DFT results

Compound & System & Theory & Remark & Result \\
\hline
bare molybdenum(110) & reaction Mo(NMe2)4 → C8H23MoN4* + H* (by C-H scission; Mo(NMe2)4 = tetrakis(dimethylamido)molybdenum) at a full inhibitor layer of acetic acid (bound by AcOH → C2H3O* + O* + ½ H2; 3.9 per nm²), 1.54 nm² cell & r2SCAN+rVV10 & an unconfirmed saddle & Bader charge of the reacting Mo atom at the transition state 0.57 e; Bader charge of the reacting C atom at the transition state 0.53 e; Bader charge of the reacting H atom at the transition state -0.29 e \\
amorphous SiO$_{2}$ with 4.1 OH/nm² & reaction O-H* + MoOF4 → O-MoOF3* + HF, 1.45 nm² cell & r2SCAN+rVV10 & one patch of a glass that a learned potential made; the slab has a lower form & Bader charge of the reacting Mo atom at the transition state 3.04 e; Bader charge of the reacting F atom at the transition state -0.73 e \\